MgRuO3 (space group C2/c) | DFT-PBE | net magnetization 0.4 μB per atom
SnCSi6 (space group P-42m) | SevenNet-l3i5 (machine-learned potential) | single-crystal elastic constant C44 47.54 GPa | VRH Poisson's ratio 0.326 | Vickers hardness HV from an empirical formula 5.450 GPa | vL (polycrystal) 6.550 km s⁻¹ | transverse sound velocity vt of the polycrystalline aggregate 3.326 km s⁻¹ | Debye temperature ΘD from the average sound velocity 415.6 K
TiMo (space group Cmmm), +2.25% shear deformation between [100] and [010] | EAM (force field) (remark: doubtful: it relaxed to a cell whose proportions differ from the given one's by over 8%; without LO-TO splitting) | highest optical phonon frequency at Γ 294 cm-1
Zn2Sc3AlO8 (space group R-3m), +2% equibiaxial strain in (0001) | PET-MAD-S 1.6 (machine-learned potential) | strain energy 9.342 meV/atom | mean in-plane stress σ∥ (positive = tensile) 6.454 GPa
Ti3NbN4 (space group Pm-3m) | vdW-DF-C09 | volume 10 Å^3/atom
ordered Sc0.75In0.25N (space group R-3m) | DFT-PBE | single-crystal elastic constant C13 89.38 GPa | single-crystal elastic constant C33 378.1 GPa | single-crystal elastic constant C44 102.2 GPa | VRH Poisson's ratio 0.233 | vL (polycrystal) 8.146 km s⁻¹ | transverse sound velocity vt of the polycrystalline aggregate 4.807 km s⁻¹
Pb3SiGe4 (space group P3m1), [1-100] axis strained uniaxially by +1.5% | PBE+rVV10L | near-Fermi-level density of states (DOS, window half-width ≈ 0.2 eV) 0.152 states/eV per atom
ordered NiGe0.25Si0.75 (space group Pm) | DFT-PBEsol | mean distance d_avg of the 10 nearest atoms from the Ni site 2.485 angstrom